{"compound": "hydroxylated α-cristobalite SiO2(101) (single silanols, 4.9 OH/nm²)", "system": "band of the Si-O stretch of O bonded to Al and Si (mixed with the bend of OH bonded to Al and Si; one mode per cell) at the reacting site after the step O-SiMe3* + AlMe2(OiPr) → O-AlMe(OiPr)* + SiMe4 (earlier: SiMe3(NMe2) binds at O-H and loses NMe2 as HNMe2), simulation cell of 1.6 nm²", "method": "r²SCAN+rVV10", "remark": "not checked against measurements; the product may have lower forms", "infrared intensity (per cell, field normal to the surface) [km/mol]": 47}